DFT (r2SCAN) gives NdPd2O4 in I4_1/a, no. 88 a neodymium 5d density of states at the Fermi energy per eV per neodymium atom of 0.058, a palladium 4d density of states at the Fermi energy per eV per palladium atom of 1.06 and an oxygen 2p density of states at the Fermi energy per eV per oxygen atom of 0.45. DFT (r2SCAN) gives Zr3IrZn2 in P-3m1, no. 164 a zirconium 4d density of states at the Fermi energy per eV per zirconium atom of 0.86, an iridium 5d density of states at the Fermi energy per eV per iridium atom of 0.77 and a zinc 3d density of states at the Fermi energy per eV per zinc atom of 0.009. DFT (r2SCAN) gives Nb2Mn3Pt4 in C2/m, no. 12 a niobium 4d density of states at the Fermi energy per eV per niobium atom of 0.83, a manganese 3d density of states at the Fermi energy per eV per manganese atom of 0.42 and a platinum 5d density of states at the Fermi energy per eV per platinum atom of 0.27. r2SCAN+rVV10 gives LiPaTiSe4 in Imma, no. 74 a protactinium 6d density of states at the Fermi energy per eV per protactinium atom of 0.14, a protactinium 5f density of states at the Fermi energy per eV per protactinium atom of 0.68, a titanium 3d density of states at the Fermi energy per eV per titanium atom of 1.28 and a selenium 4p density of states at the Fermi energy per eV per selenium atom of 0.037.